compound  symmetry  case  theory  remark  result
Zr$_2$NbSe$_6$ (zirconium niobium selenide)  -  I atom occupying a Se lattice site (I$_{\mathrm{Se}}$) (next to 1 Nb and 2 Zr) in a sheet, 1 in 18  rev-vdW-DF2  doubtful: it includes the strain energy of another functional's geometry  substitution energy E$_{sub}$ 0.13 eV
Hf$_5$Ta$_2$C$_7$ (hafnium tantalum carbide)  #2  neutral Hf-on-Ta antisite (Hf$_{\mathrm{Ta}}$), 28-atom cell, from the pure elements  rev-vdW-DF2  doubtful: it includes the strain energy of another functional's geometry  defect formation energy -0.65 eV
CaSi$_3$ (calcium silicide)  #139  Sc atom occupying a Ca lattice site (Sc$_{\mathrm{Ca}}$) (17-fold site), 1 in 16  PBEsol  -  electronic density of states near the Fermi level (within about 0.4 eV) 0.349 states/eV per atom
Lu$_2$SiGeO$_7$  #8  -  PBEsol  -  enthalpy of formation -2.98 eV/atom
CdSiP2  I-42d  Fe substituting for Cd, 1 in 10  SOGGA11  -  total spin magnetic moment of the cell 3.994 μB; max. atomic spin moment m$_s$ 3.050 μB
CmCdO$_2$  #123  -  TM  doubtful  theoretical E$_g$ 0.00 eV
MgPt2Ni  I4/mmm  -  EAM (force field)  doubtful: it relaxed to a cell whose proportions differ from the given one's by over 8%  volume per atom 14.9 Å3/atom
intermetallic LaRhCuZn  #160  -  PBEsol  -  Debye temperature from elastic constants 239.3 K